ωB97M-V/SMD//B3LYP-D4 predicts that the transition state in the aqueous oxidation of the Si-Si bond of SiH-Si at a corner of a ten-atom cage cut from silicon and capped with H, as on a (111) face (a cluster model of silicon) by H2SO5 (3 further explicit waters, etchant at 1 mol/L, its parts already together, one-step oxidation; at this point: 2 Si-O bonds form, Si-Si breaks, O-O breaks and 2 H transfers) has a Wiberg index of the scissile Si–Si bond to the leaving group of 0.77, an IAO atomic charge at the Si centre of 0.01 e, an IAO partial charge of the leaving silicon atom of 0.55 e and a WBI of the forming Si–O bond of 0.14. rev-vdW-DF2 gives SiHCl₃* on Si-terminated TaSi₂(10-12) precovered by CH₃* at 7.9 nm⁻² (cell cross-section 1.53 nm^2) (remark: the surface itself rearranges; the layer has a lower arrangement that the search missed) a q_ads (Bader) of 0.00 e, an adsorption-induced work function change of -0.34 eV and a highest adsorbate normal-mode frequency (harmonic approximation) of 2238 cm-1. RPBE ΔSCF on r2SCAN+rVV10 geometries gives a Br atom (bonded to 3 Ir of the surface) of reacted TiBr4 (split into Br3Ti (on Ir and O) and Br (on Ir)) on (2×2)-O_fcc/Ir(111) at θ_O = 0.25 (θ = 0.98 nm⁻²) (remark: not checked against measurements; other products may be lower) a ΔBE(Br 3d5/2) vs. Br bonded to Ti in TiBr₄(g) (adsorbate-free surface work function Φ added) of -1.39 eV. rev-vdW-DF2 predicts that the elementary step CH₃CH₂OH* ⟶ CH₃CH₂O* + H* on a Ru(0001) surface precovered with hexafluoroacetylacetonate at 1.3 nm⁻² (1.59 nm² cell, hfac: hexafluoroacetylacetonate) (remark: the barrier may be too high, as the path starts above the reactants' lowest state) has a r(O···H) of the scissile bond in the transition structure of 1.43 Å, a magnitude of the imaginary frequency at the transition state in the rigid-slab approximation of 1173 cm-1, a transition-state net Bader charge of the adsorbate of -0.29 e and a ZPE difference between transition state and initial state of -0.29 eV.